DFT results

We ran r²SCAN on Au₂InSr₃ (space group #123) and found that its bulk modulus is 39 GPa.
We ran r²SCAN on Rb3AmO4 (space group P2/c) and found that its n-type DOS effective mass is 4.2 m₀, its 300 K effective density of conduction-band states N_C is 2.2e+20 per cm³, its gap to the next-higher conduction band in the same spin channel is 0.54 eV, its exchange splitting between the conduction band minima of the two spin channels is 2.24 eV, its m_h* is 6.1 m₀ and its density-of-states mass m_d* for holes is 5.3 m₀.